Relaxed structures from a DFT study of Ni on Ga's site at the As core of the 90° Shockley partial in GaAs (F-43m)

They can include metastable forms and reference structures, such as a clean host or a free molecule. Learned potentials proposed many of the starting structures, and made any amorphous part.

The defect in the dipole's cell (As288Ga287Ni, charge -2, net moment 1 μB), relaxed in r2SCAN:
576
Lattice="19.6274 -19.6999 0.0151 21.968 19.6999 -0.0305 0 0 16.0337" pbc="T T T"
As 20.422 -16.827 0.011
Ga 22.712 -15.997 0.011
As 15.662 -13.549 0.008
As 22.618 -13.538 0.008
Ga 17.981 -12.721 0.011
As 10.978 -10.255 0.02
As 17.962 -10.257 0.008
Ga 20.282 -9.437 0.006
As 20.325 -6.977 0.006
As 27.214 -6.976 -0.002
Ga 29.519 -6.165 0.015
Ga 8.596 -6.114 0.017
Ga 15.702 -6.141 0
Ga 22.645 -6.15 0.001
As 36.23 -3.806 -0.005
As 8.503 -3.656 0.017
As 22.773 -3.691 0
As 29.602 -3.714 0.004
Ga 3.807 -2.864 0.015
Ga 18.194 -2.869 0
As 18.538 -0.425 0
Ga 1.1 0.413 0.023
As 35.408 2.787 -0.012
As 21.144 2.868 -0.004
As 14.358 3.001 -0.01
Ga 30.597 3.623 0.034
Ga 23.478 3.703 -0.007
Ga 37.707 3.685 -0.016
Ga 16.641 3.751 0
As 30.589 6.118 0.031
As 16.71 6.185 0.005
As 23.585 6.16 -0.003
Ga 32.928 6.948 -0.008
Ga 19.005 6.989 -0.002
Ga 25.918 6.973 0
As 12.132 9.416 -0.014
As 19.024 9.434 0.002
As 25.948 9.437 -0.002
Ga 14.428 10.216 0.025
Ga 21.321 10.263 -0.006
Ga 28.274 10.265 0.01
As 21.28 12.717 -0.009
As 28.246 12.73 -0.006
Ga 16.687 13.465 -0.005
Ga 23.582 13.543 -0.012
As 23.473 15.998 -0.021
Ga 18.843 16.796 -0.018
As 3.445 -0.413 0.08
Ga 7.907 0.4 0.058
As 14.401 12.65 0.064
Ga 31.908 -2.893 0.197
Ga 13.888 0.619 0.27
As 32.486 -0.493 0.561
Ga 11.643 0.611 1.302
As 34.719 -0.622 1.769
Ga 12.179 -6.05 1.943
As 12.242 -3.566 1.852
As 28.816 -0.464 1.943
Ga 24.339 0.422 1.93
As 10.967 2.933 1.895
Ga 8.7 7.018 1.944
As 16.964 -16.825 2.006
Ga 19.266 -15.993 2.014
As 19.16 -13.538 2.011
As 26.042 -13.502 1.988
Ga 14.456 -12.756 2.013
Ga 21.465 -12.717 2.009
As 14.462 -10.268 2.008
As 21.436 -10.261 2.007
As 28.306 -10.251 1.987
Ga 30.615 -9.493 1.999
Ga 9.817 -9.39 2.028
Ga 16.795 -9.438 2.014
Ga 23.739 -9.43 2.006
As 30.609 -7.069 2.004
As 16.84 -6.967 2.019
As 23.773 -6.978 2.004
As 9.829 -6.895 2.017
Ga 19.178 -6.154 2.011
Ga 26.08 -6.164 1.998
As 5.024 -3.666 2.027
As 19.311 -3.693 2.017
As 26.181 -3.711 1.993
Ga 35.11 -3.023 2.014
Ga 21.651 -2.858 2
Ga 28.49 -2.914 1.997
Ga 14.686 -2.809 1.979
As 21.978 -0.411 1.986
Ga 17.503 0.409 2.031
Ga 39.259 0.419 1.967
As 4.232 2.874 1.999
As 17.716 2.867 2.004
As 24.637 2.872 1.989
Ga 34.126 3.544 1.993
Ga 20.022 3.695 2.003
Ga 27.015 3.663 1.992
Ga 6.486 3.756 1.96
Ga 13.21 3.822 1.968
As 27.089 6.138 2.001
As 34.093 6.06 1.989
As 13.268 6.24 2.001
As 20.13 6.15 2.002
Ga 29.438 6.95 2.038
Ga 15.573 6.987 2.009
Ga 22.439 6.984 2.002
As 15.579 9.421 2.024
As 22.474 9.442 2.001
As 29.46 9.44 2.017
Ga 17.872 10.237 2.009
Ga 24.789 10.271 2.001
As 17.833 12.68 2.009
As 24.762 12.732 1.996
Ga 20.114 13.523 1.997
Ga 27.079 13.573 2.002
As 20.006 15.973 1.986
Ga 22.281 16.815 1.982
As 21.954 19.271 1.986
Ga 32.89 -6.268 2.105
Ga 7.345 -2.789 2.064
As 15.212 -0.399 2.06
Ga 4.645 0.425 2.066
As 31.693 2.762 2.108
As 32.851 -3.843 2.216
As 7.03 -0.335 2.203
Ga 31.118 0.335 2.389
As 11.755 -0.359 3.633
Ga 11.192 -2.748 3.913
As 38.086 -0.432 3.926
Ga 27.671 0.401 3.897
Ga 35.695 0.396 3.857
Ga 9.854 3.806 3.924
As 9.843 6.237 3.941
As 20.43 -16.825 4.017
Ga 22.721 -15.996 4.021
As 15.668 -13.55 4.014
As 22.613 -13.544 4.014
Ga 17.988 -12.724 4.014
Ga 24.904 -12.719 4.007
As 10.98 -10.265 4.026
As 17.968 -10.263 4.013
As 24.864 -10.273 4.007
Ga 27.16 -9.47 3.997
Ga 13.302 -9.392 4.004
Ga 20.286 -9.442 4.011
As 20.329 -6.984 4.01
As 27.162 -7.038 4.004
As 13.324 -6.899 3.983
Ga 29.472 -6.317 4.008
Ga 22.644 -6.152 4.006
Ga 15.681 -6.111 4.021
Ga 8.674 -5.999 4.028
As 29.466 -3.905 3.996
As 36.24 -3.775 4.032
As 22.769 -3.697 4.002
As 15.78 -3.643 4.03
As 8.7 -3.49 4.031
Ga 3.783 -2.874 4.02
Ga 18.165 -2.85 4.018
Ga 25.088 -2.872 3.994
As 3.441 -0.42 4.019
As 25.362 -0.42 3.973
Ga 1.12 0.419 3.996
Ga 14.054 0.397 4.047
Ga 20.876 0.417 4.022
As 28.156 2.829 4.021
As 35.405 2.845 3.987
As 14.283 2.871 3.956
As 21.156 2.869 4.004
As 7.57 3.001 3.99
Ga 16.579 3.683 4.001
Ga 23.49 3.699 3.996
Ga 37.736 3.686 3.976
As 16.68 6.137 4.011
As 23.598 6.162 4.001
Ga 32.939 6.935 4.001
Ga 12.134 7.024 4.002
Ga 18.982 6.957 4.006
Ga 25.931 6.985 4
As 12.127 9.449 4.008
As 19.013 9.408 4.007
As 25.971 9.458 4.001
Ga 14.437 10.206 4.034
Ga 21.31 10.248 4.005
Ga 28.302 10.307 4.011
As 21.273 12.703 4
As 28.306 12.792 4.001
Ga 16.689 13.481 4.02
Ga 23.572 13.532 3.997
As 23.457 15.987 3.988
Ga 18.85 16.818 3.983
As 18.525 -0.407 4.076
Ga 30.587 3.598 4.11
As 30.595 6.094 4.068
As 14.418 12.632 4.07
Ga 31.681 -3.027 4.23
Ga 8.069 0.612 4.289
As 31.157 -0.63 4.749
Ga 10.307 0.602 5.326
As 28.857 -0.614 5.775
As 34.79 -0.48 5.923
Ga 39.251 0.414 5.933
As 10.938 2.927 5.905
As 16.95 -16.829 6.018
Ga 19.259 -16.001 6.022
As 19.154 -13.543 6.023
As 26.04 -13.501 6.026
Ga 14.5 -12.711 6.019
Ga 21.461 -12.725 6.021
As 21.429 -10.268 6.019
As 28.308 -10.256 6.001
As 14.481 -10.239 6.006
Ga 30.61 -9.474 6.029
Ga 9.818 -9.396 6.03
Ga 16.811 -9.428 6.016
Ga 23.731 -9.441 6.01
As 16.854 -6.966 6.01
As 23.758 -6.992 6.013
As 30.605 -7.047 6.037
As 9.828 -6.901 6.029
Ga 19.189 -6.153 6.013
Ga 26.064 -6.197 6.011
Ga 12.175 -6.053 6.008
As 26.134 -3.753 6.011
As 5 -3.695 6.016
As 19.321 -3.698 6.009
As 12.23 -3.564 6.005
Ga 28.436 -3.017 5.986
Ga 21.66 -2.865 6.009
Ga 35.081 -2.943 6.016
Ga 7.306 -2.808 6.014
As 21.993 -0.418 6.017
Ga 24.316 0.434 5.997
As 4.227 2.879 6.014
As 17.694 2.863 6.011
As 24.626 2.881 6.008
Ga 13.229 3.717 5.97
Ga 20.014 3.682 6.004
Ga 26.989 3.693 6
Ga 34.232 3.673 6.034
Ga 6.492 3.758 6.019
As 20.124 6.142 6.009
As 34.148 6.143 6.01
As 13.254 6.166 5.99
As 27.08 6.158 6.013
Ga 8.705 7.007 5.963
Ga 15.553 6.962 6.016
Ga 22.437 6.973 6.004
Ga 29.427 6.97 6.045
As 15.573 9.402 6.035
As 22.47 9.431 6.006
As 29.456 9.452 6.021
Ga 17.869 10.218 6.011
Ga 24.786 10.257 6.004
As 17.841 12.661 6.01
As 24.752 12.716 5.999
Ga 20.117 13.527 6.002
Ga 27.066 13.551 5.998
As 20.009 15.984 5.991
Ga 22.288 16.825 5.992
As 21.979 19.285 5.972
Ga 32.902 -6.281 6.089
Ga 14.642 -2.781 6.057
As 6.749 -0.398 6.094
Ga 4.467 0.415 6.056
Ga 17.327 0.418 6.072
As 31.905 2.813 6.146
As 32.867 -3.853 6.167
As 14.932 -0.331 6.198
Ga 32.553 0.422 6.451
As 10.198 -0.385 7.636
Ga 10.815 -2.773 7.913
As 25.507 -0.418 7.944
Ga 27.908 0.412 7.911
Ga 35.921 0.379 7.894
Ga 9.869 3.775 7.926
As 20.421 -16.826 8.031
Ga 22.712 -15.997 8.029
As 15.671 -13.538 8.03
As 22.617 -13.539 8.026
Ga 17.99 -12.716 8.03
Ga 24.9 -12.677 8.018
As 10.979 -10.256 8.039
As 17.965 -10.253 8.026
As 24.877 -10.234 8.017
Ga 13.311 -9.42 8.016
Ga 20.285 -9.436 8.024
Ga 27.182 -9.43 8.006
As 20.325 -6.976 8.024
As 27.205 -6.985 8.017
As 13.354 -6.944 7.991
Ga 22.644 -6.151 8.02
Ga 29.511 -6.189 8.036
Ga 8.596 -6.114 8.034
Ga 15.703 -6.141 8.018
As 36.23 -3.799 8.002
As 8.504 -3.657 8.034
As 15.834 -3.684 8.012
As 22.77 -3.692 8.019
As 29.567 -3.737 8.031
Ga 3.809 -2.863 8.032
Ga 18.195 -2.869 8.018
Ga 25.094 -2.859 8.013
As 18.538 -0.425 8.018
As 38.225 -0.44 7.971
Ga 1.104 0.415 8.043
Ga 20.861 0.418 8.002
As 35.434 2.818 8.027
As 7.625 2.882 8
As 21.143 2.868 8.012
As 28.189 2.856 7.985
As 14.357 3.001 8.007
Ga 23.477 3.703 8.01
Ga 37.742 3.699 8.01
Ga 16.64 3.751 8.016
As 30.599 6.105 8.044
As 9.838 6.209 7.962
As 16.709 6.186 8.021
As 23.584 6.16 8.013
Ga 32.938 6.948 8.021
Ga 12.136 6.986 7.993
Ga 19.005 6.986 8.014
Ga 25.916 6.974 8.018
As 12.131 9.416 8.004
As 19.025 9.431 8.018
As 25.948 9.437 8.014
Ga 14.43 10.21 8.041
Ga 21.322 10.262 8.01
Ga 28.274 10.264 8.025
As 21.282 12.716 8.007
As 28.246 12.73 8.01
Ga 16.689 13.463 8.006
Ga 23.584 13.543 8.005
As 23.476 15.998 7.996
Ga 18.848 16.796 7.998
As 3.447 -0.412 8.098
Ga 7.907 0.401 8.074
Ga 30.599 3.613 8.107
As 14.404 12.645 8.083
Ga 31.883 -3.01 8.234
Ga 13.888 0.619 8.287
As 32.425 -0.62 8.738
Ga 11.643 0.61 9.319
As 34.714 -0.622 9.769
As 12.242 -3.567 9.869
As 10.967 2.932 9.911
As 16.965 -16.825 10.038
Ga 19.268 -15.992 10.037
As 19.16 -13.537 10.032
As 26.042 -13.503 10.006
Ga 14.457 -12.756 10.038
Ga 21.466 -12.717 10.028
As 14.462 -10.268 10.028
As 21.436 -10.261 10.025
As 28.305 -10.252 10.006
Ga 30.614 -9.496 10.02
Ga 9.817 -9.392 10.048
Ga 16.795 -9.438 10.033
Ga 23.739 -9.43 10.025
As 30.608 -7.071 10.028
As 16.84 -6.967 10.037
As 23.773 -6.979 10.023
As 9.829 -6.896 10.034
Ga 19.178 -6.154 10.03
Ga 26.08 -6.165 10.019
Ga 12.178 -6.05 9.961
As 5.025 -3.666 10.044
As 19.31 -3.693 10.035
As 26.179 -3.712 10.016
Ga 35.104 -3.04 10.022
Ga 21.65 -2.859 10.021
Ga 28.488 -2.918 10.041
Ga 14.686 -2.809 9.996
As 28.808 -0.468 9.973
As 21.976 -0.411 10.005
Ga 17.503 0.409 10.049
Ga 24.336 0.424 9.957
Ga 39.26 0.421 10.001
As 4.233 2.874 10.018
As 17.716 2.868 10.02
As 24.638 2.873 10.003
Ga 34.132 3.546 10.041
Ga 20.021 3.695 10.02
Ga 27.015 3.666 10.019
Ga 6.487 3.756 9.978
Ga 13.21 3.822 9.985
As 20.129 6.15 10.019
As 27.089 6.14 10.015
As 34.093 6.06 10.019
As 13.268 6.24 10.018
Ga 8.7 7.017 9.962
Ga 15.573 6.986 10.027
Ga 22.439 6.983 10.019
As 15.58 9.42 10.042
As 22.473 9.442 10.017
As 29.461 9.436 10.028
Ga 17.872 10.236 10.022
Ga 24.789 10.271 10.018
As 17.834 12.678 10.02
As 24.762 12.732 10.013
Ga 20.115 13.521 10.012
Ga 27.079 13.573 10.018
As 20.007 15.973 10.001
Ga 22.283 16.815 9.998
As 21.954 19.271 10.004
Ga 32.895 -6.29 10.131
Ga 7.345 -2.789 10.081
As 15.212 -0.399 10.077
Ga 4.647 0.425 10.084
Ga 29.439 6.946 10.058
As 7.032 -0.335 10.22
As 31.693 2.774 10.163
As 32.854 -3.868 10.261
Ga 31.063 0.376 10.521
As 11.755 -0.359 11.65
Ga 11.192 -2.748 11.93
As 38.065 -0.44 11.939
Ga 27.68 0.401 11.945
Ga 9.855 3.805 11.941
As 20.431 -16.826 12.038
Ga 22.721 -15.994 12.04
As 15.658 -13.561 12.037
As 22.614 -13.542 12.032
Ga 17.979 -12.73 12.035
Ga 24.905 -12.716 12.025
As 10.979 -10.267 12.044
As 17.964 -10.267 12.032
As 24.868 -10.268 12.025
Ga 27.164 -9.461 12.015
Ga 13.299 -9.393 12.025
Ga 20.283 -9.444 12.029
As 20.329 -6.986 12.028
As 27.172 -7.028 12.023
As 13.323 -6.901 12.001
Ga 29.481 -6.291 12.031
Ga 22.644 -6.152 12.025
Ga 15.679 -6.111 12.039
Ga 8.674 -5.999 12.044
As 29.502 -3.878 12.026
As 36.242 -3.785 12.042
As 22.77 -3.697 12.021
As 15.78 -3.644 12.047
As 8.7 -3.49 12.048
Ga 3.782 -2.876 12.036
Ga 18.164 -2.85 12.036
Ga 25.089 -2.87 12.019
As 3.441 -0.42 12.035
As 25.367 -0.419 11.992
Ga 1.12 0.418 12.015
Ga 20.876 0.417 12.042
Ga 35.648 0.36 11.966
As 28.154 2.835 12.036
As 35.38 2.817 12.033
As 14.283 2.871 11.973
As 21.156 2.869 12.02
As 7.57 3.001 12.007
Ga 16.58 3.683 12.018
Ga 23.491 3.699 12.013
Ga 37.709 3.672 12.005
As 16.68 6.138 12.028
As 9.843 6.236 11.958
As 23.598 6.162 12.017
Ga 32.93 6.932 12.035
Ga 12.134 7.023 12.02
Ga 18.982 6.958 12.022
Ga 25.932 6.985 12.019
As 12.128 9.448 12.026
As 19.011 9.41 12.023
As 25.971 9.458 12.017
Ga 21.309 10.248 12.021
Ga 28.302 10.306 12.025
As 21.272 12.703 12.017
As 28.306 12.791 12.015
Ga 16.689 13.477 12.03
Ga 23.571 13.532 12.013
As 23.455 15.986 12.005
Ga 18.848 16.815 11.998
As 18.525 -0.407 12.093
Ga 14.054 0.397 12.064
As 30.586 6.1 12.082
Ga 14.437 10.203 12.055
As 14.42 12.627 12.098
Ga 30.592 3.606 12.202
Ga 31.706 -2.936 12.261
Ga 8.069 0.611 12.307
As 31.341 -0.524 12.84
Ga 10.307 0.602 13.343
As 28.928 -0.588 13.783
As 10.938 2.926 13.922
As 16.942 -16.837 14.037
Ga 19.25 -16.005 14.039
As 19.151 -13.546 14.04
As 26.04 -13.5 14.042
Ga 14.468 -12.734 14.038
Ga 21.459 -12.725 14.038
As 14.472 -10.254 14.024
As 21.43 -10.267 14.036
As 28.308 -10.254 14.018
Ga 30.609 -9.47 14.046
Ga 9.817 -9.393 14.047
Ga 16.802 -9.436 14.033
Ga 23.732 -9.438 14.027
As 16.851 -6.972 14.027
As 23.764 -6.988 14.03
As 9.828 -6.899 14.046
Ga 19.185 -6.156 14.03
Ga 26.071 -6.185 14.028
Ga 12.175 -6.052 14.025
As 4.999 -3.696 14.032
As 19.32 -3.7 14.026
As 26.155 -3.741 14.027
As 12.229 -3.563 14.022
Ga 28.456 -2.976 14.005
Ga 21.659 -2.865 14.027
Ga 35.101 -2.939 14.031
Ga 7.305 -2.809 14.031
As 34.667 -0.539 13.964
As 21.995 -0.419 14.035
Ga 24.32 0.432 14.017
Ga 39.238 0.403 13.951
As 4.228 2.878 14.031
As 17.695 2.864 14.028
As 24.622 2.88 14.024
Ga 13.229 3.716 13.987
Ga 20.015 3.684 14.021
Ga 26.985 3.691 14.018
Ga 6.492 3.759 14.036
As 20.124 6.143 14.026
As 34.122 6.096 14.03
As 13.255 6.165 14.007
As 27.08 6.158 14.029
Ga 8.705 7.008 13.98
Ga 15.554 6.962 14.034
Ga 22.438 6.973 14.021
As 22.47 9.432 14.023
As 29.454 9.458 14.037
Ga 17.868 10.221 14.028
Ga 24.786 10.256 14.021
As 17.837 12.663 14.028
As 24.751 12.716 14.016
Ga 20.113 13.527 14.019
Ga 27.066 13.549 14.014
As 20.004 15.981 14.008
Ga 22.282 16.824 14.008
As 21.972 19.283 13.984
As 30.606 -7.044 14.054
Ga 32.896 -6.258 14.109
Ga 14.642 -2.781 14.074
As 6.748 -0.398 14.111
Ga 4.466 0.414 14.073
Ga 17.327 0.418 14.089
Ga 34.109 3.59 14.058
Ga 29.426 6.979 14.062
As 15.573 9.402 14.055
As 32.875 -3.84 14.185
As 14.932 -0.33 14.215
As 31.806 2.668 14.166
Ni 32.607 0.461 14.455
As 10.198 -0.385 15.653
Ga 10.815 -2.773 15.929
Ga 35.883 0.336 15.88
Ga 27.934 0.41 15.89
Ga 9.869 3.775 15.942
Ga 24.901 -12.674 16.034
As 24.88 -10.23 16.033
Ga 13.308 -9.421 16.03
Ga 27.185 -9.423 16.021
As 13.354 -6.944 16.007
As 15.833 -3.684 16.029
Ga 25.097 -2.855 16.022
As 25.521 -0.416 15.961
As 38.211 -0.446 15.982
Ga 20.861 0.418 16.018
As 7.626 2.882 16.016
As 28.182 2.858 16.002
As 9.838 6.209 15.978
Ga 12.136 6.987 16.009
